r²SCAN run on copper germanium telluride, (010)-oriented film, roughly 13 Å in thickness, outermost Te sites occupied by S finished: work function φ = 4.84 eV
GGA-PBEsol run on monoclinic Cr2Cu2SbS6 [#12] finished: polycrystalline longitudinal sound velocity = 4.522 km/s, vt (polycrystal) = 2.005 km/s, Debye temperature ΘD from the average sound velocity = 245.3 K
HSE06 run on UNi4Zn [F-43m], neutral U vacancy, 24-atom cell, from the pure elements (remark: doubtful: it includes the strain energy of another functional's geometry) finished: energy of formation = 2.27 eV
r2SCAN+SOC run on orthorhombic YZr2Ga [#63], (110) facet, 4.2 Å thick finished: calculated band gap = 0.00 eV
BEEF-vdW run on monoclinic Hf2Ta2Se7Te [#6], bismuth-for-selenium substitution (Bi_Se) (site 5 of 7), 1/14 substitution finished: average DOS within approximately ±0.4 eV of the Fermi level = 0.458 states/eV per atom
r²SCAN run on In3Al2N5 [R-3m], neutral In-on-Al antisite, 70-atom cell finished: average outward displacement of the defect's nearest neighbors = 0.128 Å, maximum change in position of a host atom = 0.129 Å
GGA-PBEsol run on orthorhombic Zr2MoGe6 [#21] finished: Debye temperature ΘD from the average sound velocity = 465.4 K
r²SCAN run on hexagonal La2AsSb [#194], (11-20) facet, 6.6 Å thick finished: electron affinity (EA) = 3.33 eV
r²SCAN run on cubic AuSnBi [#216], (110) facet, 4.8 Å thick finished: work function φ = 4.25 eV
LDA run on orthorhombic ScPdCu2Ni2 [#44] finished: calculated band gap = 0.00 eV
HSE06 run on monoclinic Cu2RhSe4 [#10], neutral interstitial nitrogen (N_i), pure-element reservoirs, 28-atom supercell (remark: doubtful: it includes the strain energy of another functional's geometry) finished: energy of formation = 2.67 eV
GGA-PBEsol run on rhombohedral Cd3HgS2Se2 [#160] finished: volume = 26.5 Å^3/atom